Computed values

compound; system; theory; remark; core-level C 1s binding-energy shift (relative to C bonded to 3 H and C in gaseous Ru(dmbd)(CO)3, after adding the adsorbate-free surface's work function) [eV]
Pt(111) with one fcc-bound O atom per four top-layer Pt atoms (2×2 periodicity); "C atom (in C9H9O3Ru; bonded to 3 H and C) of the adsorbed product of the step Ru(dmbd)(CO)3 → C9H9O3Ru* + H* (Ru(dmbd)(CO)3 dissociates at a C-H bond of one of the diene's methyls; dmbd = 2,3-dimethylbutadiene), adsorption density 0.94 nm⁻²"; RPBE ΔSCF on r2SCAN+rVV10 geometries; "not checked against measurements; the program warned about the relaxation's electronic state; the product may have lower forms"; -1.00